Calculated properties

We ran DFT (PBE) on a neutral Si vacancy (site 1 of 2) in LuSi2TaO8 (space group I-4) (24-atom cell) and found that its mean radial displacement of the defect's first coordination shell (positive outward) is 0.146 angstrom and its largest host-atom relaxation distance is 0.173 angstrom.
We ran DFT-LDA on a neutral Ti vacancy in TiNbO4 (space group P-421m) (24-atom cell) and found that its mean radial displacement of the defect's first coordination shell (positive outward) is 0.153 angstrom and its largest host-atom relaxation distance is 0.197 angstrom.
We ran rev-vdW-DF2 on the neutral point defect Vac<sub>C</sub> (site 1 of 2) in graphite (carbon) (space group P6<sub>3</sub>/mmc, No. 194) (calculated in a cell of 36 atoms) and found that its mean radial displacement of the defect's first coordination shell (positive outward) is 0.043 angstrom and its largest host-atom relaxation distance is 0.043 angstrom.
When the neutral point defect Vac<sub>Ti</sub> in D022 titanium trialuminide (calculated in a cell of 36 atoms) is calculated with r2SCAN meta-GGA, the mean radial displacement of the defect's first coordination shell (positive outward) is -0.022 angstrom and the largest host-atom relaxation distance is 0.145 angstrom.
We ran DFT (PBE) on the neutral point defect Vac<sub>Ge</sub> (site 4 of 6) in SiGe (space group Cm, No. 8) (calculated in a cell of 36 atoms) and found that its mean radial displacement of the defect's first coordination shell (positive outward) is -0.281 angstrom and its largest host-atom relaxation distance is 0.498 angstrom.
When the neutral point defect Vac<sub>In</sub> (site 1 of 2) in In<sub>2</sub>GaAlSb<sub>4</sub> (space group R3m, No. 160) (calculated in a cell of 32 atoms) is calculated with DFT (PBE), the mean radial displacement of the defect's first coordination shell (positive outward) is -0.385 angstrom and the largest host-atom relaxation distance is 0.403 angstrom.
We ran DFT (PBEsol) on a neutral As-on-Li antisite in LiCoAs (space group P4/nmm) (24-atom cell) and found that its mean radial displacement of the defect's first coordination shell (positive outward) is 0.039 angstrom and its largest host-atom relaxation distance is 0.128 angstrom.
When a neutral Al vacancy in fluorite-type PtAl2 (space group Fm-3m) (48-atom cell) is calculated with DFT (PBEsol), the mean radial displacement of the defect's first coordination shell (positive outward) is -0.012 angstrom and the largest host-atom relaxation distance is 0.054 angstrom.
When the neutral point defect Vac<sub>Ge</sub> (site 1 of 2) in SnPbGe<sub>2</sub>Se<sub>4</sub> (space group Pm, No. 6) (calculated in a cell of 32 atoms) is calculated with rVV10, the mean radial displacement of the defect's first coordination shell (positive outward) is 0.006 angstrom and the largest host-atom relaxation distance is 0.391 angstrom.
When a neutral K vacancy in K2TaNbO6 (space group Fm-3m) (30-atom cell) is calculated with DFT (PBE), the mean radial displacement of the defect's first coordination shell (positive outward) is 0.016 angstrom and the largest host-atom relaxation distance is 0.047 angstrom.
We ran r2SCAN meta-GGA on a neutral Ti vacancy in TiIrSi2 (space group P21/m) (32-atom cell) and found that its mean radial displacement of the defect's first coordination shell (positive outward) is -0.100 angstrom and its largest host-atom relaxation distance is 0.482 angstrom.
We ran DFT (PBE) on the neutral point defect Vac<sub>As</sub> (site 2 of 3) in Ga<sub>3</sub>Al<sub>2</sub>As<sub>5</sub> (space group Cm, No. 8) (calculated in a cell of 30 atoms) and found that its mean radial displacement of the defect's first coordination shell (positive outward) is -0.231 angstrom and its largest host-atom relaxation distance is 0.372 angstrom.
When a neutral Ba vacancy in BaTiO3 (space group Amm2) (under +2.4% of biaxial strain in the (001) plane, 30-atom cell) is calculated with DFT-LDA, the mean radial displacement of the defect's first coordination shell (positive outward) is 0.049 angstrom and the largest host-atom relaxation distance is 0.073 angstrom.
We ran r2SCAN meta-GGA on the neutral point defect Sb<sub>Cu</sub> in SrCuSb (space group P6<sub>3</sub>/mmc, No. 194) (calculated in a cell of 24 atoms) and found that its mean radial displacement of the defect's first coordination shell (positive outward) is 0.337 angstrom and its largest host-atom relaxation distance is 0.337 angstrom.
We ran DFT (PBE) on the neutral point defect P<sub>Al</sub> (site 1 of 5) in In<sub>2</sub>Al<sub>5</sub>PAs<sub>6</sub> (space group P1, No. 1) (calculated in a cell of 28 atoms) and found that its mean radial displacement of the defect's first coordination shell (positive outward) is 0.049 angstrom and its largest host-atom relaxation distance is 0.123 angstrom.
We ran DFT (PBE) on the neutral point defect Vac<sub>Zn</sub> (14-fold site) in Ta<sub>4</sub>Zn<sub>5</sub> (space group I4/mmm, No. 139) (calculated in a cell of 27 atoms) and found that its mean radial displacement of the defect's first coordination shell (positive outward) is -0.035 angstrom and its largest host-atom relaxation distance is 0.181 angstrom.